Compound  System  Functional  Remark  C 1s binding energy shift relative to C bonded to 3 H and O in gas-phase Hf(OMe)4 [eV]  Initial-state part of the C 1s shift (relative to C bonded to 3 H and O in gaseous Hf(OMe)4) [eV]  Final-state (screening) part of the C 1s shift (relative to C bonded to 3 H and O in gaseous Hf(OMe)4) [eV]
(101)-oriented α-cristobalite SiO2 with a single-silanol surface concentration of 4.9 × 10¹⁴ cm⁻²  C atom (in C3H9HfO3; bonded to 3 H and O; one of 3 alike) of the adsorbed product of the step O-H* + Hf(OMe)4 → O-Hf(OMe)3* + MeOH, surface coverage 0.61 nm⁻²  r2SCAN ΔSCF on r2SCAN+rVV10 geometries  not checked against measurements; the product may have lower forms  0.04  0.67  -0.63